{"formula": "Mg2TaN3", "sg": "Cmc21", "xc": "derived from HSE06, and from the study of self-trapping (r2SCAN+rVV10, with the carrier's self-interaction removed), with any spin-orbit correction", "theoretical bandgap with any SOC correction, minus the depth of the hole polaron level [eV]": 3.55}